DFT results

crystal, space group, system, method, remark, result
tetragonal ordered ZrSn₀.₅Si₀.₅O₄, I-4m2, "biaxially strained by +2% in the (001) plane, cell otherwise fixed", GGA-PBE, -, hole conductivity effective mass (directional harmonic mean) 3.889 m₀; strain energy 10.66 meV per atom; average of the two in-plane principal stresses (tension taken as positive) 6.862 GPa
YGaAl2N4, P-42m, +1.8% shear strain between [110] and [001], GGA-PBEsol, -, hole conductivity effective mass (directional harmonic mean) 1.624 m₀; strain energy 0.932 meV per atom; tangential stress 1.343 GPa
ScGe2SbTe5, P3m1, +1.5% biaxial strain in the (0001) plane, GLLB-SC, -, hole conductivity effective mass (directional harmonic mean) 0.137 m₀
Mg2SnGeN4, Pc, +1.5% biaxial strain in the (100) plane, GGA-PBE, -, hole conductivity effective mass (directional harmonic mean) 0.486 m₀; strain energy 4.797 meV per atom; average of the two in-plane principal stresses (tension taken as positive) 3.911 GPa
cubic ordered SrSe₀.₂₅S₀.₇₅, Pm-3m, -, GGA-PBE, -, hole conductivity effective mass (directional harmonic mean) 0.487 m₀
Pb4Al2TaNbO12, I4/mmm, -, DFT-LDA, -, hole conductivity effective mass (directional harmonic mean) 0.476 m₀
trigonal ordered Sc₀.₂₅Ga₀.₂₅Al₀.₅N, P3m1, -, DFT-LDA, doubtful, hole conductivity effective mass (directional harmonic mean) 0.702 m₀
hexagonal SnO₂, P6₂22, -, GGA-PBE, doubtful, hole conductivity effective mass (directional harmonic mean) 6.424 m₀
Ruddlesden-Popper TiSr₂O₄, -, -, GLLB-SC, -, hole conductivity effective mass (directional harmonic mean) 1.778 m₀
monoclinic ordered Ba₀.₅Sr₀.₅TiO₃, Pm, +1.6% equibiaxial strain in (100), vdW-DF-cx, -, hole conductivity effective mass (directional harmonic mean) 1.201 m₀
h-BN, -, +0.8% uniaxial strain parallel to [11-20], DFT-LDA, doubtful, hole conductivity effective mass (directional harmonic mean) 0.886 m₀
monoclinic H₄CaMgO₄, C2/m, -, PBE+D3(BJ), -, hole conductivity effective mass (directional harmonic mean) 1.356 m₀; isotropic shear modulus μ (Hill approximation) 29.75 GPa; E_VRH 73.91 GPa; Hill-averaged Poisson ratio 0.242
cubic B₄PN₃, P-43m, -, AM05, -, hole conductivity effective mass (directional harmonic mean) 0.409 m₀
SnWO5, Pmc21, -, GGA-PBEsol, doubtful, hole conductivity effective mass (directional harmonic mean) 3.572 m₀
tetragonal Ti₂SrPbO₆, P4mm, -, GGA-PBE, -, hole conductivity effective mass (directional harmonic mean) 1.528 m₀
moganite (SiO₂), -, -1% uniaxial strain parallel to [001], mBJ, -, hole conductivity effective mass (directional harmonic mean) 3.930 m₀